Computed values

tetragonal Al2Pt2Ca (I4/mmm), wavelength: 633, thickness: 10 by PBEsol, from the optical spectrum => free-carrier plasma frequency ω_p 5.95 eV